CrVN2 (P4/mmm) was studied in r²SCAN, where its formation energy per atom equals -1.02 eV per atom.

rhombohedral BaPd(BO3)2 (R-3, rhombohedral) was studied in r²SCAN, where its mean atomic volume equals 12.4 A^3/atom.

monoclinic LiBiS2 (P2/m, monoclinic) was studied in GGA-PBE, where its magnetization M equals 0.00 μB per atom.

FeSi (P6/mmm) was studied in r²SCAN, where its mean atomic volume equals 12.9 A^3/atom.

rhombohedral Sr4La3Sb4Cl6 (R-3m, rhombohedral) was studied in r²SCAN, where its magnetization M equals 0.00 μB per atom.

Within r²SCAN+D4, alpha-quartz GeO2 is found to have a computed direct band gap of 4.30 eV. In experiments on it, the band gap is 6.6 eV (hexagonal, quartz type).

Within r²SCAN, cubic KBaLaWO6 (F-43m, cubic) is found to have a theoretical density of 6.23 g/cc, a decomposition energy ΔE_d (compound minus competing phases) of 32 meV atom⁻¹ and a cohesive energy of 6.08 eV per atom.

monoclinic PdSeS (Pc, monoclinic) was studied in r²SCAN+rVV10, where its formation energy per atom equals -0.32 eV per atom.

cubic Li11Sn4 (Pm-3m, cubic) was studied in r²SCAN, where its mean atomic volume equals 18.9 A^3/atom.

Within r²SCAN, tetragonal Tl2Cu3O4 (I4/mmm, tetragonal) is found to have a mean atomic volume of 17.1 A^3/atom.

Within PBEsol+DMFT at 600 K with a fixed double counting, paramagnetic, tetragonal Ti4MnSi3 (I4/mcm, tetragonal) (double counting: fixed, kelvin: 600) is found to have a gap in the paramagnetic DMFT spectral function of 0.0 eV, a correlation-induced mass enhancement calculated with DMFT of 1.7, a Sommerfeld constant per formula unit calculated within DMFT of 32.9 mJ/(mol K²), a maximum single-axis long-lived local moment of the paramagnetic phase from DMFT of 1.4 μB and a maximum DMFT instantaneous local moment √⟨m_z²⟩ of 2.40 μB.

MnFeGaO4 (Cm) was studied in r²SCAN+U, where its theoretical density equals 5.34 g/cc, its decomposition energy ΔE_d (compound minus competing phases) equals 53 meV atom⁻¹ and its N(E_F) equals 0.03 per eV per atom.